* alpha-cristobalite SiO2 (101) surface carrying 4.9 × 10¹⁴ single silanols/cm², band of the C-C stretch of CH bonded to two C and Hf (the lower in wavenumber of 2 such; one mode per cell) at the reacting site after the step O-Hf(C5H5)(NMe2)(OH)* + H2O → O-Hf(C5H5)(OH)2* + HNMe2 (earlier: HfCp(NMe2)3 binds at O-H and loses NMe2 as HNMe2, then H2O replaces the grafted group's NMe2 with OH, releasing HNMe2), computational cell 1.6 nm² in area: rev-vdW-DF2 (remark: the product may have lower forms) mean internuclear distance r of the bonds taking part in the stretch 1.422 angstrom